First-principles data

HSE06 gives Mg2ZnAs2 (P3m1, #156) a calculated smallest valence-to-conduction band separation at the same k-point of 1.33 eV, a ρ_calc of 4.34 g cm⁻³ and a formation energy with respect to competing phases of 6 meV/atom. r2SCAN+rVV10 gives Tl2IBr (Pmma) a separation ΔE between the top valence band and the next lower band at the hole band edge of 0.08 eV, a minimum CB to CB+1 separation ΔE_min around the CBM of 0.34 eV, a closest approach in energy of the top valence band to the next lower band around the VBM of 0.00 eV and a hole effective mass averaged in the layer plane of 0.35 m₀. r2SCAN with independent particles and HSE06's gap, at 589 nm gives B8S15 (Cm, #8) a birefringence at 589 nm (if below the direct band gap) of 0.527 and a real part of the refractive index at 589 nm (provided the direct gap exceeds the photon energy) of 1.88. r2SCAN+rVV10 gives half-Heusler lithium zinc phosphide a lowest zone-centre optical mode frequency of 237 cm⁻¹, a highest Γ-point phonon frequency including LO–TO splitting of 433 cm⁻¹ and an average frequency of the IR-active modes of 272 cm⁻¹. r2SCAN predicts that NbMoO5(OH) (P21) has a ΔEf of -2.17 eV/atom. optB86b-vdW predicts that Nb2NS2 (P-3m1, #164) has a ΔEf of -1.19 eV/atom. r2SCAN predicts that Cr3GaN (P-4m2) has a ρ_calc of 6.35 g cm⁻³, a formation energy with respect to competing phases of 41 meV/atom, an E_coh of 3.97 eV/atom and a N(EF) of 0.48 per eV per atom. r2SCAN gives Tc2O7 (ditechnetium heptoxide) (Pbca, #61) a ΔEf of -1.38 eV/atom. Experiment gives Tc2O7 (Pbca) a formation enthalpy of -266 kcal/mol (298 K).